Interstitial H in Ag in Fm3̄m (additional low-lying site, H in 4-fold Ag coordination, offset by 1.78 Å from the nearest unrelaxed Ag position) was studied in r2SCAN, where its shortest H-Ag distance equals 1.87 Å.